Simulation summary

## orthorhombic Pb$_2$SbAsO$_4$I$_2$ in Amm2
DD-r2SCANH results
calculated energy band gap: 3.05 eV

## NbIrCo in P63/mmc, +3.6% uniaxial strain along [11-20]
DFT-HSE06 results
calculated energy band gap: 0.00 eV

## trigonal SnAs$_4$Se$_7$ in P$\bar{3}$m1, constrained to the SnSb$_4$Se$_7$ lattice
DFT-r2SCAN results
calculated energy band gap: 0.00 eV

## V2S5 in P21/m, +1% biaxial strain in the (001) plane, other dimensions held
TPSSh results
calculated energy band gap: 0.38 eV

## orthorhombic Ga$_3$AlP$_2$Sb$_2$ in Amm2
DFT-HSE06 results
calculated energy band gap: 0.91 eV

## monoclinic chlorine monofluoride (ClF) in P2$_1$/c, at 3 GPa
HSE06+D3 results
calculated energy band gap: 3.95 eV

## tetragonal Pd$_2$AuZn$_3$ in P4/mmm, at 10 GPa
DFT-HSE06 results
calculated energy band gap: 0.00 eV

## trigonal BeMn$_2$O$_8$ in P$\bar{3}$m1
rVV10 results
calculated energy band gap: 1.21 eV

## ZrAuCd4 in P6/mmm
DFT-HSE06 results
calculated energy band gap: 0.00 eV

## chalcopyrite magnesium germanium phosphide
r2SCANh results
calculated energy band gap: 2.20 eV
experiment: MgGeP2 (sphalerite, F-43m): band gap 2.0 eV

## tetragonal Ga$_2$BAs$_3$ in I$\bar{4}$m2, biaxial ε$_∥$ = -1.5%, (001) plane
HSE12 results
calculated energy band gap: 1.60 eV

## tetragonal TaNi$_6$Ga in P4/mmm
HISS results
calculated energy band gap: 0.00 eV

## BaZnTe2O7 in Ama2
DD-r2SCANH results
calculated energy band gap: 4.54 eV

## orthorhombic Sc$_4$GaAlN$_6$ in Amm2
DFT-r2SCAN results
calculated energy band gap: 0.99 eV

## triclinic Cu$_2$Hg$_2$Sc$_2$TeS$_5$ in P1
r2SCAN+D3(BJ)+SOC results
calculated energy band gap: 0.91 eV

## Sc5YN6 in P2/m
DFT-HSE06 results
calculated energy band gap: 0.92 eV